DFT results

1. product complex of the gas-phase ligand exchange NiH(tmeda)Cl + AlH3 → NiH2(tmeda) + AlH2Cl, triplet; tmeda: tetramethylethylenediamine: ωB97X-V Ni-Al distance (additional bond between the two reactants) 2.45 Å, Ni-Al Mayer bond order (additional bond between the two reactants) 0.36, Ni-H distance (additional bond between the two reactants) 1.79 Å, Ni-H Mayer bond order (additional bond between the two reactants) 0.29, total Hirshfeld charge on the first reactant's atoms 0.09 e, net spin population on the first reactant's atoms 1.85